{"compound": "a 4-atom Ag cluster on monolayer MoS2", "system": "unreacted with the surface", "method": "r²SCAN+rVV10", "remark": "this method missed its lab check", "energy of the heaped or upright form less the flat-lying form [eV]": -0.15}
{"compound": "Ag_6 cluster on H-terminated 4H-SiC(0001) (one H per top-layer Si atom)", "system": "unreacted with the surface", "method": "DFT (PBEsol)", "remark": "the same calculation in r2SCAN+rVV10 missed its lab check; a larger cell may hold a lower, longer shape", "energy of the heaped or upright form less the flat-lying form [eV]": -0.08}
{"compound": "Ta5 cluster adsorbed on clean GaN(10-10)", "system": "unreacted with the surface", "method": "r²SCAN+rVV10", "remark": "this method missed its lab check; a larger cell may hold a lower, longer shape; rests on an intact structure that is metastable against reacting with the surface", "energy of the heaped or upright form less the flat-lying form [eV]": 0.72}
{"compound": "Al4 cluster on Cu(100)", "system": "unreacted with the surface", "method": "RPBE", "remark": "the same calculation in r2SCAN+rVV10 missed its lab check; a larger cell may hold a lower, longer shape", "energy of the heaped or upright form less the flat-lying form [eV]": 1.41}
{"compound": "a 4-atom Rh cluster on bare α-Al2O3(0001)", "system": "unreacted with the surface", "method": "HSE06+D3(BJ)//r²SCAN+rVV10", "remark": "the same calculation in r2SCAN+rVV10 missed its lab check; the flat form isn't level", "energy of the heaped or upright form less the flat-lying form [eV]": 0.32}
{"compound": "a 3-atom Ti cluster on bare Si(100), with buckled dimers (p(2×2))", "system": "unreacted with the surface", "method": "rev-vdW-DF2", "remark": "the same calculation in r2SCAN+rVV10 missed its lab check; may include a change of the surface itself; an atom lies within the surface; rests on an intact structure that is metastable against reacting with the surface; the flat form isn't level", "energy of the heaped or upright form less the flat-lying form [eV]": 1.50}
{"compound": "supported Mo_6 cluster on a single layer of MoSe2", "system": "unreacted with the surface", "method": "rev-vdW-DF2", "remark": "the same calculation in r2SCAN+rVV10 missed its lab check; rests on an intact structure that is metastable against reacting with the surface", "energy of the heaped or upright form less the flat-lying form [eV]": -2.04}
{"compound": "Au3 cluster on Ru(0001)", "system": "unreacted with the surface", "method": "r²SCAN+rVV10", "remark": "this method missed its lab check; the program warned about an electronic state", "energy of the heaped or upright form less the flat-lying form [eV]": 1.21}
{"compound": "iridium cluster (n = 5) on a bare WC(0001) substrate with an tungsten-terminated surface", "system": "unreacted with the surface", "method": "DFT (PBEsol)", "remark": "the same calculation in r2SCAN+rVV10 missed its lab check; a larger cell may hold a lower, longer shape", "energy of the heaped or upright form less the flat-lying form [eV]": 2.74}
{"compound": "supported Rh6 cluster on the bare (10-10) facet of ZnO in the wurtzite (B4) structure", "system": "unreacted with the surface", "method": "rev-vdW-DF2", "remark": "the same calculation in r2SCAN+rVV10 missed its lab check; rests on an intact structure that is metastable against reacting with the surface; the flat form isn't level", "energy of the heaped or upright form less the flat-lying form [eV]": -0.54}
{"compound": "a 3-atom Al cluster on monolayer WSe2", "system": "unreacted with the surface", "method": "r²SCAN+rVV10", "remark": "this method missed its lab check", "energy of the heaped or upright form less the flat-lying form [eV]": 0.16}
{"compound": "iridium cluster (n = 6) on a bare TiN(111) substrate with an titanium-terminated surface", "system": "unreacted with the surface", "method": "RPBE", "remark": "the same calculation in r2SCAN+rVV10 missed its lab check; a larger cell may hold a lower, longer shape; the slab's magnetism may be an artefact", "energy of the heaped or upright form less the flat-lying form [eV]": 3.51}
{"compound": "a 4-atom Al cluster on monolayer 1T-PtSe2", "system": "unreacted with the surface", "method": "rev-vdW-DF2", "remark": "the same calculation in r2SCAN+rVV10 missed its lab check; rests on an intact structure that is metastable against reacting with the surface; the flat form isn't level", "energy of the heaped or upright form less the flat-lying form [eV]": -0.02}
{"compound": "Cu_6 on clean rutile TiO2(110)", "system": "unreacted with the surface", "method": "rev-vdW-DF2", "remark": "the same calculation in r2SCAN+rVV10 missed its lab check; depends on the slab's thickness", "energy of the heaped or upright form less the flat-lying form [eV]": -0.18}
{"compound": "Pt5 cluster on Al(111)", "system": "unreacted with the surface", "method": "r²SCAN+rVV10", "remark": "this method missed its lab check; a larger cell may hold a lower, longer shape; rests on an intact structure that is metastable against reacting with the surface", "energy of the heaped or upright form less the flat-lying form [eV]": 1.60}
{"compound": "cluster of 5 ruthenium atoms on adsorbate-free CoSi2(111) whose surface is a Si-Co-Si trilayer", "system": "unreacted with the surface", "method": "r²SCAN+rVV10", "remark": "this method missed its lab check; the flat form isn't level", "energy of the heaped or upright form less the flat-lying form [eV]": 4.05}
{"compound": "cluster of 3 Cu atoms on the bare (010) surface of α-MoO3", "system": "unreacted with the surface", "method": "rev-vdW-DF2", "remark": "the same calculation in r2SCAN+rVV10 missed its lab check; may include a change of the surface itself", "energy of the heaped or upright form less the flat-lying form [eV]": 0.14}
{"compound": "Ru_6/1T-SnS2 (monolayer)", "system": "unreacted with the surface", "method": "DFT (PBEsol)", "remark": "the same calculation in r2SCAN+rVV10 missed its lab check; a larger cell may hold a lower, longer shape; rests on an intact structure that is metastable against reacting with the surface; its magnetic state differs between methods; the flat form isn't level", "energy of the heaped or upright form less the flat-lying form [eV]": -0.20}
{"compound": "Au6 cluster on Pt(111)", "system": "unreacted with the surface", "method": "RPBE", "remark": "the same calculation in r2SCAN+rVV10 missed its lab check; a larger cell may hold a lower, longer shape", "energy of the heaped or upright form less the flat-lying form [eV]": 0.29}
{"compound": "Al3 cluster adsorbed on clean MgO(100)", "system": "unreacted with the surface", "method": "DFT (PBEsol)", "remark": "the same calculation in r2SCAN+rVV10 missed its lab check", "energy of the heaped or upright form less the flat-lying form [eV]": 0.01}
{"compound": "Cu4 cluster adsorbed on clean TaC(100)", "system": "unreacted with the surface", "method": "RPBE", "remark": "the same calculation in r2SCAN+rVV10 missed its lab check", "energy of the heaped or upright form less the flat-lying form [eV]": 0.34}
{"compound": "4-atom Ti cluster on a single sheet of h-BN", "system": "unreacted with the surface", "method": "DFT (PBEsol)", "remark": "the same calculation in r2SCAN+rVV10 missed its lab check", "energy of the heaped or upright form less the flat-lying form [eV]": 0.29}
{"compound": "Al5 cluster on Ti(0001)", "system": "unreacted with the surface", "method": "r²SCAN+rVV10", "remark": "this method missed its lab check; a larger cell may hold a lower, longer shape; the slab's magnetism may be an artefact", "energy of the heaped or upright form less the flat-lying form [eV]": 1.34}
{"compound": "W4 cluster adsorbed on clean TiC(100)", "system": "unreacted with the surface", "method": "RPBE", "remark": "the same calculation in r2SCAN+rVV10 missed its lab check", "energy of the heaped or upright form less the flat-lying form [eV]": 2.66}
{"compound": "Au_2 cluster on the clean distorted cubic TaN(100) surface", "system": "unreacted with the surface", "method": "RPBE", "remark": "the same calculation in r2SCAN+rVV10 missed its lab check; the heaped form may be barely stable, or a saddle; a soft, vacancy-free slab, unlike the real crystal", "energy of the heaped or upright form less the flat-lying form [eV]": 0.86}
{"compound": "Ti4 cluster adsorbed on clean AlN(10-10)", "system": "unreacted with the surface", "method": "DFT (PBEsol)", "remark": "the same calculation in r2SCAN+rVV10 missed its lab check; the flat form isn't level", "energy of the heaped or upright form less the flat-lying form [eV]": 1.96}
{"compound": "Au5 cluster adsorbed on clean GaAs(110)", "system": "unreacted with the surface", "method": "DFT (PBEsol)", "remark": "the same calculation in r2SCAN+rVV10 missed its lab check; may include a change of the surface itself; a larger cell may hold a lower, longer shape; the flat form isn't level", "energy of the heaped or upright form less the flat-lying form [eV]": 0.26}
{"compound": "Ag5 cluster on Ir(111)", "system": "unreacted with the surface", "method": "RPBE", "remark": "the same calculation in r2SCAN+rVV10 missed its lab check", "energy of the heaped or upright form less the flat-lying form [eV]": 0.30}
{"compound": "a 3-atom Au cluster on bare Ge(100), with buckled dimers (p(2×2))", "system": "unreacted with the surface", "method": "r²SCAN+rVV10", "remark": "this method missed its lab check; may include a change of the surface itself; an atom lies within the surface; rests on an intact structure that is metastable against reacting with the surface", "energy of the heaped or upright form less the flat-lying form [eV]": 0.71}
{"compound": "cluster of 4 Al atoms on the bare monoclinic HfO2(-111) surface", "system": "unreacted with the surface", "method": "r²SCAN+rVV10", "remark": "this method missed its lab check", "energy of the heaped or upright form less the flat-lying form [eV]": 0.22}
{"compound": "supported Rh_5 cluster on a single layer of WS2", "system": "unreacted with the surface", "method": "r²SCAN+rVV10", "remark": "this method missed its lab check; the flat form isn't level", "energy of the heaped or upright form less the flat-lying form [eV]": -0.51}
{"compound": "Ta_4 on α-cristobalite SiO2(101) with 4.9 F/nm²", "system": "unreacted with the surface", "method": "DFT (PBEsol)", "remark": "the same calculation in r2SCAN+rVV10 missed its lab check; rests on an intact structure that is metastable against reacting with the surface", "energy of the heaped or upright form less the flat-lying form [eV]": -1.03}